Computed values

LDA run on CuAu-I AlGaAs2 finished: minimum optical phonon frequency ω_min at the Γ point (imaginary modes negative) = 84.17 cm^-1